Simulation summary

At the r2SCAN+rVV10 level, the band of the rock of CH3 bonded to N (one mode per cell) at the reacting site after the step O-H* + (O)2Hf(NEtMe)2* → (O)3Hf(NEtMe)* + HNEtMe (earlier: Hf(NEtMe)4 binds at O-H and loses NEtMe as HNEtMe, then the grafted group loses NEtMe as HNEtMe to another O-H) on amorphous SiO$_2$ surface carrying 4.1 × 10¹⁴ OH/cm² (lateral cell size 1.5 nm²) (remark: one small patch, and a learned potential made the glass; the product may have lower forms) shows a share of the named motion in the band of 80 %.